First-principles data

1. Na2Ni2TiO5 in Pm: r²SCAN+U theoretical band gap 0.80 eV